## aluminum nitride (AlN), Mg_Al–Va_N center, charge +1, spin 1/2, about Cs symmetry, nucleus: Al with 4 N at 1.87 to 1.92 Å, 2.98 Å from the atom with the most spin, mean of 2 alike
r2SCAN on HSE06 geometries results
e²qQ/h of ²⁷Al: -3.00 MHz
Voronoi spin population of the atom: 0.003 electrons